{"compound": "molybdenum (110) (clean starting surface, added hydrogen coverage 7.2 nm⁻²)", "system": "recoil ejection of MoH from the surface, MoH incl. shared ligands, outward surface-normal kick, 10 Mo-Mo, 1 Mo-H, 2 H-Mo surface bonds, Mo 1.11 Å below the top atom, 0.84 nm² cell, 0 K", "method": "r2SCAN+rVV10 on r2SCAN geometries", "remark": "the same calculation in r2SCAN missed its lab check on differences between elements' cohesive energies", "frozen-atom removal energy (to take neutral MoH far away with every atom frozen) [eV]": 9.20}
{"compound": "initially bare MgO(100), then modified (O replaced by 2 F: 8.5 per nm²)", "system": "recoil ejection of MgF4 from the surface, kick along the outward normal to the group MgF4 as a whole with ligands that it shared with its neighbours, which has 1 Mg-O and 6 F-Mg bonds to the surface and whose Mg is outermost, 1.41 nm² cell at 0 K", "method": "r2SCAN+rVV10 on r2SCAN geometries", "remark": "not checked against measurements; may be of another electronic state than r2SCAN's", "frozen-atom removal energy (to take neutral MgF4 far away with every atom frozen) [eV]": 18.91}
{"compound": "copper (111) (clean starting surface, added oxygen coverage 1.5 nm⁻²)", "system": "recoil ejection of CuO from the surface, kick along the outward normal to the group CuO as a whole with ligands that it shared with its neighbours, which has 9 Cu-Cu and 2 O-Cu bonds to the surface and whose Cu lies 1.09 Å below the highest atom, 0.66 nm² cell at 0 K", "method": "PBEsol on r2SCAN geometries", "remark": "the same calculation in r2SCAN missed its lab check on differences between elements' cohesive energies", "frozen-atom removal energy (to take neutral CuO far away with every atom frozen) [eV]": 6.71}
{"compound": "4H-SiC(0001) with each top-layer Si atom saturated by one H", "system": "recoil ejection of C from the surface, kick 25° from the outward normal at a random open azimuth to the C atom with 4 C-Si bonds to the surface, 2.10 Å below the highest atom, 0.98 nm² cell at 0 K", "method": "HSE06 on r2SCAN geometries", "remark": "not checked against measurements", "frozen-atom removal energy (to take neutral C far away with every atom frozen) [eV]": 13.40}
{"compound": "fluorinated anatase TiO2(101), with 5.2 terminal F and 5.2 bridging F per nm²", "system": "recoil ejection of O from the surface, O bonded to 3 Ti atoms of the slab and 1.99 Å lower than the highest atom, initial velocity along the outward normal, 1.16 nm² supercell, T = 0 K", "method": "RPBE on r2SCAN geometries", "remark": "not checked against measurements", "frozen-atom removal energy (to take neutral O far away with every atom frozen) [eV]": 7.80}
{"compound": "fluorinated α-Al2O3(0001), with 15.3 bridging F per nm², then modified (O replaced by 2 F: 0.7 per nm²)", "system": "recoil ejection of O from the surface, O bonded to 3 Al atoms of the slab and 4.54 Å lower than the highest atom, initial velocity along the outward normal, 1.37 nm² supercell, T = 0 K", "method": "DFT-r2SCAN", "remark": "not checked against measurements", "frozen-atom removal energy (to take neutral O far away with every atom frozen) [eV]": 10.27}
{"compound": "rearranged amorphous InGaZnO4 with OH", "system": "recoil ejection of In from the surface, In bonded to 6 O atoms of the slab and 2.19 Å lower than the highest atom, initial velocity along the outward normal, 1.16 nm² supercell, T = 0 K", "method": "RPBE on r2SCAN geometries", "remark": "not checked against measurements; a learned potential made the glass", "frozen-atom removal energy (to take neutral In far away with every atom frozen) [eV]": 10.17}
{"compound": "β-Si3N4(0001) with 6.0 NH2 and 6.0 NH per nm², then modified (NH2 replaced by Br: 0.7 per nm²)", "system": "recoil ejection of SiBr from the surface, SiBr recoiling as a unit along the outward normal, bound to the surface by 3 Si–N bonds, its Si initially 2.30 Å below the uppermost atom, 1.50 nm² supercell at 0 K", "method": "HSE06 on r2SCAN geometries", "remark": "not checked against measurements", "frozen-atom removal energy (to take neutral SiBr far away with every atom frozen) [eV]": 12.83}
{"compound": "silicon (100) (clean p(2×2) asymmetric-dimer starting surface, HCl uptake 6.8 nm⁻²)", "system": "recoil ejection of H from the surface, H coordinated to 1 Si of the surface, topmost atom 1.87 Å higher, H kicked straight out along the normal, lateral cell area 1.18 nm², 0 K", "method": "RPBE on r2SCAN geometries", "remark": "the same calculation in r2SCAN missed its lab check on differences between elements' cohesive energies", "frozen-atom removal energy (to take neutral H far away with every atom frozen) [eV]": 3.26}
{"compound": "reconstructed bare m-HfO2 (001), with O swapped for 2 Cl at 2.8 nm⁻²", "system": "recoil ejection of HfCl2 from the surface, outward kick normal to the surface on all of HfCl2 including shared ligands, 3 Hf-O and 2 Cl-Hf bonds to the surface, Hf 2.27 Å below the highest atom, A = 1.06 nm², T = 0 K", "method": "DFT-r2SCAN", "remark": "not checked against measurements", "frozen-atom removal energy (to take neutral HfCl2 far away with every atom frozen) [eV]": 14.94}
{"compound": "rearranged form of fluorinated wurtzite ZnO(10-10), with F", "system": "recoil ejection of O from the surface, O bonded to 3 Zn atoms of the slab and 1.73 Å lower than the highest atom, initial velocity along the outward normal, 1.34 nm² supercell, T = 0 K", "method": "HSE06 on r2SCAN geometries", "remark": "not checked against measurements", "frozen-atom removal energy (to take neutral O far away with every atom frozen) [eV]": 6.41}
{"compound": "AlN(10-10) terminated by one F per surface Al atom and one H per surface N atom", "system": "recoil ejection of Al from the surface, Al bonded to 4 N atoms of the slab and 2.45 Å lower than the highest atom, initial velocity along the outward normal, 0.93 nm² supercell, T = 0 K", "method": "r2SCAN+rVV10 on r2SCAN geometries", "remark": "not checked against measurements", "frozen-atom removal energy (to take neutral Al far away with every atom frozen) [eV]": 14.18}